Computed values

Task: estimate the HISS+SOC result for the TiIrZnGa (110) surface [F4̄3m, cubic] (8.6 Å thick film).
Answer: calculated energy gap 0.00 eV

Task: estimate the PET-OMat-S (machine-learned potential) result for LaPdAuAg [R3m, rhombohedral].
Answer: volume 22.6 Å^3/atom

Task: estimate the vdW-DF-C09 result for the AgCu₂ (110) surface [I4/mmm, tetragonal] (7.7 Å thick film).
Answer: surface formation energy 1.81 J m⁻²

Q: What does DFT-HSE06 give for MgCu₂SiSe₃Te [Cm, monoclinic]?
A: The cell parameter a is 8.256 Å, the lattice parameter b is 8.195 Å, the c is 6.887 Å, the volumetric mass density is 4.785 g/cm^3, the nearest-neighbor distance averaged over all atoms is 2.399 Å and the lattice parameter β (conventional cell) is 125.9 deg.

Task: estimate the DFT-PBEsol result for Zn_Ti in A15 Ti₃Ir (16.7% Zn doping).
Answer: DOS within ~0.4 eV of EF 1.055 states/eV per atom

Task: estimate the MACE-MPA-0+D3(BJ) (machine-learned potential) result for As_Se (next to 1 In) in YInSe₃ [R3m, rhombohedral] (1 in every 21 substituted).
Answer: ΔE_sub 1.79 eV

Task: estimate the DFT (LDA) result for Nb₃Mo₅ [Im3̄m, cubic].
Answer: calculated energy gap 0.00 eV

Q: What does DFT-HSE06 give for the Li₂YO₆I (112̄0) surface [R3̄, rhombohedral] (7.7 Å thick film)?
A: The nearest-neighbor distance averaged over all atoms is 1.856 Å, the slab thickness d between the centres of the outermost atoms is 7.242 Å and the shortest interatomic contact is 1.776 Å.

Task: estimate the DFT-r2SCAN result for the (110) surface of Sn5Te6 [C2/m] (6.2 Å film).
Answer: calculated energy gap 0.00 eV

Q: What does DFT-HSE06 give for Pt_Sc⁰ in Mg₂Sc₂Pt₃ [R3̄m, rhombohedral] (cell size N_atoms = 49)?
A: The DOS within ~0.4 eV of EF is 0.386 states/eV per atom.

Q: What does r2SCAN+SOC give for the HgInPSe (112̄0) surface [R3m, rhombohedral] (12.6 Å thick film)?
A: The ionization energy is 5.50 eV.

Q: What does DFT-PBEsol give for Zn_Cd (site 3 of 5) in MgCd₅S₄Te₂ [Cm, monoclinic] (1 in every 15 substituted)?
A: The calculated largest Eg near the Fermi energy is 0.830 eV and the calculated energy of the lowest unoccupied state relative to the highest occupied state is 0.830 eV.